Within r²SCAN, MnKCO$_3$F [P-6c2] (remark: not the ground state) is found to have a largest spin moment on one atom of 4.369 μB.

Gd$_2$Te$_3$ [Pnma] was studied in TASK, where its largest spin moment on one atom equals 6.798 μB.

Within HSE06, Fe$_2$HfSr$_3$O$_9$ [P-3m1] is found to have a largest spin moment on one atom of 3.685 μB.

a (0 1 0)-oriented Ga$_2$MnO$_4$ surface [C2/m] (4.5 Å film) was studied in r²SCAN+rVV10 (remark: not the ground state), where its largest spin moment on one atom equals 4.388 μB.

Within r²SCAN, the (100) surface of MnZn2N3 [Cmc21] (14.1 Å film) (remark: not the ground state) is found to have a largest spin moment on one atom of 1.767 μB.

Within HISS, a (11-20)-oriented OsBaF$_6$ surface [R-3m] (11.3 Å film) is found to have a largest spin moment on one atom of 1.256 μB.

Mn3B2O6 [Pnnm] was studied in MVS (remark: not the ground state), where its largest spin moment on one atom equals 4.598 μB.

Chlorine-site sulfur ($\mathrm{S_{Cl}}$) in CuSr$_2$O$_2$Cl [R-3m] (1 in 4) was studied in r²SCAN (remark: doubtful: the run may have ended in a false, metastable or unconverged electronic or spin state), where its largest spin moment on one atom equals 0.196 μB.